DFT results

LDA predicts that a bilayer of BiTeI (Te-Bi-I from the bottom) on BiTeI (I-Bi-Te from the bottom) sliding from AcB CaB to AcB AbC stacking (sites lettered from the bottom, anions in capitals) (remark: the same calculation in r2SCAN+rVV10 missed its lab check) has a Frenkel–Kontorova soliton width for a shear wall of 2.08 nm. HSE06 gives Ag on Zn's site next to a vacancy of O in wurtzite ZnO (space group P63mc) (charge 0, spin 1/2, about Cs symmetry, nucleus: Zn with 3 O at 1.93 to 1.94 Å, 2.79 Å from the atom with the most spin) (remark: this charge is never the stable one; the isotropic part lacks core polarization) a ⁶⁷Zn isotropic hyperfine interaction A_iso of 48.0 MHz and a ⁶⁷Zn anisotropic hyperfine constant b (A∥ = a + 2b) of 6.01 MHz. r²SCAN+rVV10 gives the band of the wag of CH2 bonded to C and N (2 modes per cell) at the reacting site after the step O-H* + SiMe3(NC4H8) → O-SiMe2(NC4H8)* + CH4 on α-cristobalite SiO2(101) with a single-silanol density of 4.9 nm⁻² (1.6 nm² cell) (remark: such values missed their lab check in r2SCAN+rVV10; the product may have lower forms) a position of the band's lowest-lying mode in the harmonic approximation of 1345 cm^-1 and a harmonic wavenumber of the highest mode in the band of 1373 cm^-1. r2SCAN predicts that a Zn atom (neighbours O at 1.95, 1.99, 2.01 and 2.02 Å; nearest metal Zn at 2.94 Å; 2.43 Å from the defect) at interstitial H (charge +1; as a hydroxyl; nearest metals Ga at 2.4 Å, Zn at 2.4 Å, Ga at 2.6 Å, Ga at 3.1 Å and Ga at 3.3 Å) in amorphous ternary oxide containing gallium and zinc in a mole ratio of 2 to 1 (remark: not checked against measurements; a learned potential made the glass; without the cell's charged background, about 0.2 eV higher per unit of positive charge; with the core hole its sign may differ) has a ΔEB(Zn 1s, initial state) with respect to the pristine-film Zn average of 0.70 eV and an initial-state Zn 1s core-level binding energy shift relative to the same atom in the defect-free structure of 0.40 eV.